Computed values

At the PBEsol level, Sc2SrSnO6 (scandium strontium tin oxide) (R3, No. 146) shows a Hill-averaged shear modulus GH of 65.82 GPa, an E_Hill of 171.9 GPa, an elastic constant C11 of 265.2 GPa, an elastic constant C12 of 124.0 GPa and an elastic constant C13 of 91.63 GPa.
At the PET-OMAD-S (machine-learned potential) level, Be2Sn2PAs3 (C2, No. 5) shows a Hill-averaged shear modulus GH of 38.90 GPa, an E_Hill of 97.57 GPa, a ν_VRH of 0.254, a speed of sound (longitudinal, polycrystalline) of 4.866 km/s, a transverse elastic wave velocity in the polycrystal of 2.793 km/s and a Debye temperature from elastic wave velocities of 333.3 K.
According to PET-OMat-S (machine-learned potential), intermetallic Mo4CuGa (I422, No. 97) has a Hill-averaged shear modulus GH of 55.01 GPa, an E_Hill of 150.0 GPa, an elastic constant C11 of 218.0 GPa, an elastic constant C12 of 171.1 GPa, an elastic constant C13 of 144.3 GPa and an elastic constant C33 of 297.6 GPa.
At the PET-OMat-S (machine-learned potential) level, intermetallic CoPt5Fe2 (I4/mmm, No. 139) shows a Hill-averaged shear modulus GH of 97.43 GPa, an E_Hill of 247.7 GPa, an elastic constant C11 of 347.2 GPa, an elastic constant C12 of 62.58 GPa, an elastic constant C13 of 132.6 GPa and an elastic constant C33 of 272.8 GPa.